compound	symmetry	case	functional	remark	result	lab value
La2CCl	R-3m, no. 166	(0001) slab	DFT (r2SCAN)	-	work function Φ 3.40 eV	-
Ba2CrO4	P21/c, no. 14	-	hybrid DFT (HSE06)	the magnetic order is undecided	net magnetic moment μ 0.14 Bohr magnetons per atom	-
θ-Ni2Si	-	(10-12) slab, no spin	DFT (r2SCAN)	-	surface energy 1.96 J/m²	-
BaAg2SnS4	I222, no. 23	-	the study of doping limits (r2SCAN+rVV10, against HSE06's band edges)	-	E_CBM − E_pin for n-type doping 0.709 eV; p-type doping limit relative to the valence band maximum -0.90 eV	-
Sc2Fe3Al	P63/mmc	(21-30) surface	DFT (r2SCAN)	-	surface energy 2.00 J/m²	-
Cs2PtC2H2	C2/m, no. 12	-	DFT (r2SCAN)	-	density 5.27 g/cc; energy of cohesion 4.05 eV per atom	-
PdTl	P63/mmc, no. 194	(11-20) slab	DFT (r2SCAN)	-	r2SCAN-calculated energy of nondissociative adsorption of H2O -0.40 eV	-
NaSi2N3	Cmc21	-	DFT (r2SCAN)	-	formation enthalpy -1.22 eV per atom	-
Sc3MgAg4	R-3m, no. 166	(01-18) slab	DFT (r2SCAN)	-	surface energy 1.17 J/m²	-
NaAgGeO3	P212121, no. 19	-	the study of doping limits (r2SCAN, against HSE06's band edges)	-	E_CBM − E_pin for n-type doping 0.68 eV	-
PbPo	Fm-3m, no. 225	-	DFT (r2SCAN)	-	density 9.33 g/cc; formation energy with respect to competing phases -159 meV atom⁻¹; energy of cohesion 2.85 eV per atom	density 9.6 g/cm³ (halite)
Zr8C4O3	C2/m, no. 12	Cl at an interstitial site	DFT (r2SCAN)	with one O atom pushed out of its site	ΔV on adding one Cl atom 12.5 Å³	-
Li2Si2O5	Ccc2, no. 37	-	hybrid DFT (HSE06)	-	calculated VBM–CBM gap 7.13 eV	-
ZrNbO4F	P2221	-	r2SCAN+rVV10	-	V/N 13.2 Å³/atom	-
Nb3S4	P63/m	-	r2SCAN+rVV10	-	K0 99 GPa	-
Mg2Fe2Ti2VO4(PO4)5	P1	-	r2SCAN+U	-	formation enthalpy -2.62 eV per atom	-